Calculated properties

| formula | symmetry | theory | remark | alloy formation enthalpy from the I4/m parent compounds Al₂Se₅ and Al₂Te₅ [meV per atom] |
|---|---|---|---|---|
| Al₂TeSe₄ | I4/m | HSE06 hybrid DFT | doubtful: it includes the strain energy of another functional's geometry | -106.1 |
| Al2Te4Se | I4/m | HSE06 hybrid DFT | doubtful: it includes the strain energy of another functional's geometry | 97.16 |